Calculated properties

* amorphous InGaZnO4 (cooled at 270 K/ps), O atom (bonded to 2 In and 1 Ga; 3.13 Å from the defect) at an O vacancy holding one H (charge +1; as H on metal; the missing O was bonded to 2 In, 1 Ga and 1 Zn; nearest metals In at 2.0 Å, Zn at 2.2 Å, In at 2.8 Å, Ga at 3.3 Å and Ga at 3.5 Å): r2SCAN (remark: not checked against measurements; a learned potential made the glass; includes a lasting rearrangement of the glass; without the cell's charged background, about 0.2 eV higher per unit of positive charge; with the core hole its sign may differ) initial-state O 1s binding-energy shift (relative to its element's mean in the defect-free film) 0.48 eV, initial-state O 1s binding-energy shift (relative to the same atom without the defect) 0.02 eV